Compound; Symmetry; Case; Functional; Remark; Result
Ag2BaGeS3Se; P21, No. 4; -1% isotropic strain within the (100) plane; DFT (r2SCAN); -; calculated smallest direct gap 0.974 eV
VGaO4; Pnc2, No. 30; -; PET-OMAD-S (machine-learned potential); -; incompressibility 185 GPa
Ti2Mo2Ru; I4/mmm; +2.4% uniaxial strain along [100], other dimensions held; MACE-MPA-0 (machine-learned potential); -; "strain-induced change in total energy 10.93 meV per atom; uniaxial stress (tension positive) 9.260 GPa"
Yb3K2RbS6; C2/m, No. 12; -; SevenNet-l3i5 (machine-learned potential); -; lowest Γ-point phonon frequency excluding acoustic modes (imaginary reported as negative) 48.49 cm^-1
ordered SnSe1.25S0.75; Pm, No. 6; -; r2SCAN+rVV10; -; calculated band gap Eg 0.89 eV
rutile VO2; -; +2.4% [110]/[001] shear strain; DFT (r2SCAN); -; "average nearest-neighbor distance 1.906 Å; shortest V nearest-neighbour distance 1.899 Å; largest V–ligand distance in the first coordination shell 1.930 Å"
Pt2SnHfS8; P2/m, No. 10; -; hybrid DFT (HSE06); -; calculated band gap Eg 0.49 eV
Lu3IrO6; R-3; -; MS1; doubtful: it includes the strain energy of another functional's geometry; formation energy -2.83 eV per atom